Computed values

| formula | case | theory | remark | P-O WBO (bond to leaving group) | IAO partial charge of the central P [e] | q_IAO(leaving O) [e] |
|---|---|---|---|---|---|---|
| the intermediate in the aqueous cleavage of the P-O bond of [PH(O)2-OCH2CH3]⁻ by OH⁻ | 3 further explicit waters, etchant at 1 mol/L, associative path; at this point: adduct | ωB97M-V/SMD//B3LYP-D4 | continuum solvation is poor at so high a charge | 0.41 | 1.89 | -0.75 |